Computed values

formula  case  method  mean BEC of La [e]  mean BEC of Hf [e]  mean BEC of O [e]
monoclinic HfO₂, space group P21/c, doped with lanthanum (6.25% of cation sites) and containing 1.56% compensating oxygen vacancies  clamped to the polar phase's (111) plane at +3% biaxial strain, in its own lowest orientation, one quasi-random Hf30La2O63 cell  r²SCAN+rVV10  4.31  5.13  -2.58